Q: What does r²SCAN give for a Zn atom (bonded to 5 O; to 4 O without the defect; 2.85 Å from the defect) at interstitial H (charge -1; as a hydroxyl; nearest metals Ga at 2.4 Å, Ga at 2.5 Å, Zn at 2.5 Å, Ga at 2.6 Å and In at 2.7 Å) in non-crystalline InGaZnO4 formed by cooling at 3 kelvin per picosecond (remark: not checked against measurements; a learned potential made the glass; metals trap two of the electrons, and in HSE06 such forms are almost never as stable as charge +1; includes a lasting rearrangement of the glass; without the cell's charged background, about 0.2 eV higher per unit of positive charge; with the core hole its sign may differ)?
A: The initial-state Zn 1s binding-energy shift (relative to its element's mean in the defect-free film) is -0.03 eV and the initial-state Zn 1s binding-energy shift (relative to the same atom without the defect) is -0.01 eV.

Q: What does r²SCAN give for a Zn atom (bonded to 4 O; 2.45 Å from the defect) at interstitial H (charge +1; as a hydroxyl; nearest metals Zn at 2.4 Å, In at 2.6 Å, Ga at 2.7 Å, In at 3.1 Å and In at 3.1 Å) in amorphous In-Ga-Zn-O (In:Ga:Zn = 3:1:1) (remark: not checked against measurements; a learned potential made the glass; without the cell's charged background, about 0.2 eV higher per unit of positive charge; with the core hole its sign may differ)?
A: The initial-state Zn 1s binding-energy shift (relative to its element's mean in the defect-free film) is 0.08 eV and the initial-state Zn 1s binding-energy shift (relative to the same atom without the defect) is 0.03 eV.

Task: estimate the r²SCAN result for a Zn atom (bonded to 4 O; 3.98 Å from the defect) at interstitial H (charge -1; as H on metal; nearest metals Zn at 1.6 Å, Zn at 1.7 Å, Zn at 2.9 Å, Ga at 3.2 Å and In at 3.5 Å) in amorphous In-Ga-Zn-O (In:Ga:Zn = 1:1:4) (remark: not checked against measurements; a learned potential made the glass; usually not the lowest form at this charge; includes a lasting rearrangement of the glass; without the cell's charged background, about 0.2 eV higher per unit of positive charge; with the core hole its sign may differ).
Answer: initial-state Zn 1s binding-energy shift (relative to its element's mean in the defect-free film) -0.09 eV and initial-state Zn 1s binding-energy shift (relative to the same atom without the defect) -0.05 eV